Simulation summary

formula & space group & method & magnetization M [μ_B/atom] \\
\hline
CoMoN2 & P63/mmc & r2SCAN meta-GGA & 0.00 \\
ZrSc$_{2}$MgN$_{4}$ & P4/mmm & r2SCAN meta-GGA & 0.00 \\
MoMg$_{3}$N$_{4}$ & P-43m & r2SCAN meta-GGA & 0.00 \\
Au$_{3}$Mn & Pm-3m & r2SCAN meta-GGA & 0.00 \\